Calculations on a lone sodium (Na) atom on free-standing pristine monolayer 1H-MoS₂, lattice stretched 4% in both in-plane directions with HSE06+rVV10 on r2SCAN+rVV10 geometries (remark: not checked against measurements) yield a barrier to pass through the sheet from where it lands of 5.15 eV. With scalar-relativistic r2SCAN, we obtain for an isolated neutral B–Re atom pair (lowest-energy spin-unrestricted solution found) (remark: spin-contaminated, so the true ground state's may differ) a net number of unpaired spins (1.1 Å apart) of 2, a net number of unpaired spins (1.2 Å apart) of 2, a net number of unpaired spins (1.3 Å apart) of 2, a net number of unpaired spins (1.4 Å apart) of 2, a net number of unpaired spins (1.5 Å apart) of 2 and a net number of unpaired spins (1.6 Å apart) of 2. Calculations on an isolated neutral Y–Lu atom pair (lowest-energy spin-unrestricted solution found) with scalar-relativistic r2SCAN yield an expectation value of S² (0.35 Å apart) of 2.01, an expectation value of S² (0.4 Å apart) of 2.01, an expectation value of S² (0.45 Å apart) of 2.01, an expectation value of S² (0.5 Å apart) of 2.15, an expectation value of S² (0.6 Å apart) of 2.07 and an expectation value of S² (0.7 Å apart) of 2.02. Calculations on the aqueous cleavage of the Si-O bond of Si(OSiH3)2(CH3)-OSiH3 (a cluster model of a low-k organosilicate) by water (helped by ethylenediamine) (3 further explicit waters, etchant at 1 mol/L, associative path) with PBE0-D3(BJ)/SMD//B3LYP-D4 (remark: this method missed its lab check) yield a Gibbs energy of the reactant complex relative to the separated reactants (25 °C) of 26.6 kJ/mol, a Gibbs energy of the first transition state relative to the separated reactants (Si-O forms and H transfer, 25 °C) of 63.1 kJ/mol, a Gibbs energy of the intermediate relative to the separated reactants (adduct, 25 °C) of 44.0 kJ/mol, a Gibbs energy of the second transition state relative to the separated reactants (Si-O breaks, 25 °C) of 57.3 kJ/mol and a Gibbs energy of the product complex relative to the separated reactants (25 °C) of 9.6 kJ/mol. With scalar-relativistic Hartree-Fock, we obtain for an isolated neutral N–W atom pair (lowest electronic state found, head-on collision, vs. center-of-mass energy) (remark: not checked against measurements; lacks spin-orbit coupling, which matters here) a distance of closest approach (at 1 eV) of 1.428 Å, a distance of closest approach (at 3 eV) of 1.367 Å, a distance of closest approach (at 10 eV) of 1.232 Å, a distance of closest approach (at 30 eV) of 1.066 Å and a distance of closest approach (at 100 eV) of 0.857 Å. Calculations on interstitial H in amorphous In-Ga-Zn oxide (In:Ga:Zn = 3:2:1) (174-atom sample no. 7) with HSE06 (relaxed in HSE06) (remark: a learned potential made the glass; not checked against measurements; the RPA puts such levels lower in energy) yield a transition level below conduction band (+1/-1, between each charge's most stable site, counting only the hydride at -1) of -1.09 eV and a transition level below conduction band (+1/-1, between each charge's most stable site) of -0.60 eV. With r2SCAN on r2SCAN+rVV10 geometries, we obtain for the reaction Si-N + NH3 → Si-NH2 + H-N of one molecule with one Si-N bond in vitreous Si₂N₂O (for one 1.87 Å bond chosen to give a low-energy product, with 1 O plus 3 N around the Si under attack and 3 Si around the leaving N, at 89° and 153° to the bond) (remark: not checked against measurements; a learned potential made the glass) an energy of the molecule beside the bond before it reacts (relative to the free gas and the empty glass) of -0.19 eV. With rev-vdW-DF2, we obtain for SiBr₄_ad → SiBr₃_ad + Br_ad on TiSi₂(021) (C49 phase, Si termination, axes b > c > a) (remark: this method missed its lab check) an activation barrier from the adsorbed reactant of 0.19 eV and an energy of the transition state relative to the gas-phase reactant of -0.26 eV. With r²SCAN, we obtain for interstitial Cu at the threading edge (a-type) dislocation in gallium nitride (space group P6₃mc, no. 186) (Burgers vector 1/3⟨11-20⟩, line along [0001], glide plane (1-100), core structure: 5/7 ring, one defect per 10.4 Å of line) a distance from Cu to its nearest atom (in the bulk, charge +1) of 1.99 Å and a Löwdin charge of Cu (in the bulk, charge +1) of 0.98 e. Calculations on a shorted capacitor of polar (Pca21) ZrO2 (001) between Mo(110) electrodes (8 cation planes thick, bcc Mo strained to fit the film, abrupt single-domain model, polarization counted from cubic fluorite, planes counted from the interface that the polarization points away from) with r2SCAN+rVV10 (remark: not checked against measurements) yield a mean cation Bader charge in cation plane 7 of 2.67 e and a mean cation Bader charge in cation plane 8 of 2.26 e. Calculations on AlH3(N(CH3)3) adsorbed on Al/Ni-terminated NiAl(110) precovered with 2.4 acac per nm² (1.64 nm² cell, acac: acetylacetonate) with RPBE//rev-vdW-DF2 (remark: the same calculation in rev-vdW-DF2 missed its lab check on clean surfaces) yield an adsorption energy (negative if bound) of 0.09 eV. Calculations on the gas-phase reaction AsH2(OH) → AsH + H2O with ωB97M(2)//PBE0-D3(BJ) (remark: not checked against measurements; the products need a change of spin) yield an activation enthalpy at 298 K (one step) of 219.5 kJ/mol. Calculations on F-substituted InGaZnO₄ (R3m, 6.25% of the O sublattice, 3.1×10²¹ cm⁻³) (crystal with Ga and Zn in separate layers, periodic array of neutral dopants, site beside 1 Ga and 3 Zn, at the undoped r2SCAN lattice, site symmetry 3m, no spin-orbit coupling) with TASK on r2SCAN geometries (remark: the same calculation in HSE06 missed its lab check; another form is close in energy, and other methods may prefer it) yield a Fermi level above the valence band edge of 4.609 eV, a rise of the absorption edge of 1.946 eV, an optical effective mass of the electrons of 0.650 m_e and a unscreened plasma energy of 2.55 eV. Calculations on the reaction [C2F3O2]* + Ru(EtCp)2 → EtCp* + [C2F3O2]Ru(EtCp) (Ru(EtCp)2 = bis(ethylcyclopentadienyl)ruthenium) at a full inhibitor layer of CF3COOH (bound by CF3COOH + NH2* → C2O2F3* + NH3; 3.4 per nm²), less one molecule per cell, on amorphous Si3N4 with 4.3 NH2 and 4.3 NH per nm² (1.16 nm² cell) with r2SCAN+rVV10 (remark: not checked against measurements; from a constrained structure, not a true saddle; its edge-sharing tetrahedra may be unusually reactive; one patch of a glass that a learned potential made; the slab has a lower form) yield a transition-state energy (relative to the separated reactants) of 4.14 eV and an activation barrier (from the adsorbed state) of 5.05 eV. With rev-vdW-DF2, we obtain for an AbA BcB-stacked MoS₂ bilayer at 0° twist (P⊥ = 0.5 GPa, sites bottom → top, anions uppercase) (remark: not checked against measurements) a valence band maximum relative to the vacuum above of -5.696 eV and a conduction band minimum relative to the vacuum above of -4.483 eV. With rev-vdW-DF2, we obtain for an adsorbate layer of CH₃C on TaSi₂(101̄2) with Si termination (lateral cell area: 1.53 nm²) (remark: the surface itself rearranges) a work function (7.9 per nm²) of 3.68 eV, a mean Bader charge per adsorbate (7.9 per nm²) of -1.60 e, a work function (8.5 per nm²) of 3.66 eV, a mean Bader charge per adsorbate (8.5 per nm²) of -1.53 e, a work function (9.8 per nm²) of 3.66 eV and a mean Bader charge per adsorbate (9.8 per nm²) of -1.61 e.